formula; space group; method; remark; volume [Å³ per atom]
TlMgInI2Br4; C2; LDA; doubtful: it relaxed to a cell whose proportions differ from the given one's by over 8%; 32.1